* GaIn₃Te₂Se₂ (Pm, No. 6), atomically thin sheet, layer count 2: HSE06+D3 (remark: doubtful) valence band maximum below the vacuum level 5.80 eV
* Cs2BaCd2Te4 (C2/m), (010) surface, 9.4 Å film: PBEsol+D3(BJ) valence band maximum below the vacuum level 3.53 eV
* FrCdI3 (C2/m), (001) surface, 12.2 Å film: PBEsol valence band maximum below the vacuum level 5.82 eV
* TlCsO₂ (11-20) surface (R-3m, No. 166), 5.3-Å-thick slab: WC valence band maximum below the vacuum level 4.04 eV
* LaCO (010) surface (C2/m, No. 12), 7.9-Å-thick slab: LDA valence band maximum below the vacuum level 4.82 eV
* ZnBeS₂ (100) surface (Pmn2₁, No. 31), 10.8-Å-thick slab: HSE12s valence band maximum below the vacuum level 7.03 eV
* KLiMnCl6 (P312), (11-20) surface, 12.5 Å film: HSE06 (remark: doubtful: the cell's symmetry or starting geometry may have kept it from a lower structure) valence band maximum below the vacuum level 7.52 eV
* BiAgBa (100) surface (P4/nmm, No. 129), 12.4-Å-thick slab: r2SCAN+D3(BJ)-ATM valence band maximum below the vacuum level 3.15 eV
* Rb2PdH4 (P42/mnm), (100) surface, 8.7 Å film: r²SCAN valence band maximum below the vacuum level 4.51 eV
* MgBaGe (110) surface (P2₁3, No. 198), 10.2-Å-thick slab: PBEsol valence band maximum below the vacuum level 2.59 eV
* high-pressure uranium(VI) oxide (100) surface, 13.0-Å-thick slab: HLE16 valence band maximum below the vacuum level 8.94 eV
* HfGeN₂O (010) surface (Cc, No. 9), 9.3-Å-thick slab: SG4 (remark: doubtful: the cells may differ in a second way, such as a distortion that only some of them made, so their differences needn't come from the stated change) valence band maximum below the vacuum level 4.32 eV